Formula & Functional & Remark & Thermochemical threshold at 0 K [eV] \\
\hline
gas-phase dissociative ionization e⁻ + Sn(NMe2)2 → Sn(NMe2) + NMe2⁺ + 2 e⁻ & PBE0-D3(BJ)//ωB97X-D3(BJ) & not checked against measurements; a ground state's spin is unsure; the ion is taken intact, though it has a lower isomer & 11.09 \\
gas-phase ion-pair formation e⁻ + La(iPrCp) → La⁺ + iPrCp⁻ + e⁻ & B2GP-PLYP-D3(BJ)//ωB97X-D3(BJ) & not checked against measurements; a ground state's spin is unsure; an atom's spin-orbit lowering may be too small & 8.07 \\
gas-phase dissociative electron attachment e⁻ + MoEtCl3 → MoCl3⁻ + C2H5 & PBE0-D3(BJ)//ωB97X-D3(BJ) & not checked against measurements & -0.23 \\
the gas-phase dissociative ionization e⁻ + Fe(CO)3 → Fe(CO)2⁺ + CO + 2 e⁻ & B2GP-PLYP-D3(BJ)//ωB97X-D3(BJ) & not checked against measurements; spin-contaminated & 8.17 \\